First-principles data

## thermal ALD of Ru on Ru(0001) using RuH2(PF3)4 and H2, doses: 10 Pa for 2 s then 100 Pa for 10 s, with 5 s purges
a mean-field microkinetic model on rev-vdW-DF2 (worse than guessing on published processes) results
remark: this model missed its lab check; unlimited, CVD-like growth from an endless supply of gas
net areal density of Ru atoms added per cycle at 300 °C: 0.29 atoms/nm²
net areal density of Ru atoms added per cycle at 400 °C: 0.42 atoms/nm²